Calculated properties

LaZnAs in P6_3/mmc by r2SCAN => density 6.865 g/cm³, mean distance to the nearest neighbour 2.715 Å, lattice constant a 4.215 Å, lattice constant c 8.779 Å, mean distance from the Zn site to its 3 nearest neighbours 2.433 Å